DFT results

baddeleyite-type HfO2, N–Sn complex (N_i–Sn_Hf), charge +2, spin 1/2, about C1 symmetry, nucleus: Hf with 7 O at 2.02 to 2.26 Å and 1 N at 2.94 Å, 2.94 Å from the atom with the most spin by HSE (remark: the isotropic part lacks core polarization) → ¹⁷⁷Hf Fermi contact hyperfine interaction 22.3 MHz, ¹⁷⁷Hf anisotropic hyperfine parameter b (A∥ = a + 2b) 1.46 MHz